According to HSE06, B2 MnPd [Pm-3m] (+2.4% biaxial strain in the (001) plane, other dimensions held) (remark: not the ground state) has a lowest optical phonon at the zone centre (negative if imaginary) of 172.8 cm⁻¹.
At the WC level, MnTiF6 [#225] shows a volume of 15.6 Å³ per atom.
At the r2SCAN level, InSbO3 [#160] (external pressure of 3 GPa) shows a volume of 15.2 Å³ per atom.
According to HSE06, Ba5SrO2S4 [#12] has a calculated band gap of 3.11 eV.
At the HSE06 level, RbKO [#166] shows a formation energy of -0.94 eV per atom.
At the PET-OMAD-S (machine-learned potential) level, Mg2CuGaTe4 [I-42m] shows an elastic constant C44 of 19.69 GPa, a Poisson's ratio (Hill average) of 0.336, a longitudinal speed of sound in a polycrystal of 3.639 km/s, a transverse speed of sound in a polycrystal of 1.808 km/s and an elastic Debye temperature of 194.4 K.
At the PET-OMAD-S (machine-learned potential) level, Zr2RuIn [#123] (external pressure of 8 GPa) shows a volume of 18.2 Å³ per atom.
According to TM, Cs2NaTaSe4 [I-42m] has a calculated band gap of 2.13 eV.
At the LDA (VWN) level, Sc3WRu4 [#123] shows a density of states within about 0.2 eV of the Fermi level of 0.462 states/eV per atom.
At the HSE06+D3(BJ) level, AgHSe [Aem2] (remark: doubtful: it relaxed to a cell whose proportions differ from the given one's by over 8%) shows a calculated smallest direct gap of 2.480 eV.
At the optB86b-vdW level, PbB2S3F2 [#157] shows a calculated band gap of 3.02 eV.
According to r2SCAN, Na2Pd3O4 [#71] ([001] axis strained uniaxially by +2%) has a volume of 12.4 Å³ per atom.